{"compound": "dimerized Si(100) slab (2×1 reconstruction, one terminal H per dimer atom)", "system": "band of the symmetric B-Cl stretch of Cl bonded to B (mixed with the motion of the slab's own bonds; Si-B stretch of B bonded to two Cl and Si; one mode per cell) at the reacting site after the step Si-H* + BCl3 → Si-BCl2* + HCl, cell area 1.2 nm²", "method": "r²SCAN+rVV10", "remark": "not checked against measurements; this method's intensities are noisy on Si and Ge, and weak ones by twofold or more; the product may have lower forms; less sure, as it couples to atoms that were held", "IR intensity per cell with the field normal to the surface [km/mol]": 3.2}
{"compound": "hydroxylated α-cristobalite SiO2(101) (single silanols, 4.9 OH/nm²)", "system": "band of the skeletal bend at C bonded to three C and N (mixed with the C-C stretch of CH3 bonded to C; rock of CH3 bonded to C; the highest in wavenumber of 3 such; 5 modes per cell) at the reacting site after the step O-H* + Mo(NtBu)2(NMe2)2 → O-Mo(NtBu)2(NMe2)* + HNMe2, cell area 1.6 nm²", "method": "rev-vdW-DF2", "remark": "not checked against measurements; the product may have lower forms", "IR intensity per cell with the field normal to the surface [km/mol]": 14}